low quartz (silicon(IV) oxide), P_Si-N_O complex, charge -1, spin 1/2, about C1 symmetry, nucleus: O with 1 Si at 1.60 Å and 1 P at 1.71 Å, 1.71 Å from the atom with the most spin; HSE06 (remark: this charge is never the stable one); isotropic hyperfine interaction with the oxygen-17 nucleus -114 MHz; anisotropic ¹⁷O hyperfine coupling constant b (A∥ = a + 2b) -28.9 MHz; ¹⁷O quadrupolar coupling constant C_Q -5.60 MHz; EFG asymmetry parameter η 0.48; Voronoi spin population of the atom 0.176 electrons; s-projected spin magnetization within the atom's PAW sphere 0.013 electrons
α-aluminum(III) oxide, V_O-Mg_Al complex, charge 0, spin 1/2, about C1 symmetry, nucleus: O with 4 Al at 1.87 to 1.98 Å, 3.26 Å from the atom with the most spin; PBEsol on HSE06 geometries; isotropic hyperfine interaction with the oxygen-17 nucleus -29.6 MHz; anisotropic ¹⁷O hyperfine coupling constant b (A∥ = a + 2b) -5.41 MHz; ¹⁷O quadrupolar coupling constant C_Q 2.39 MHz; Voronoi spin population of the atom 0.047 electrons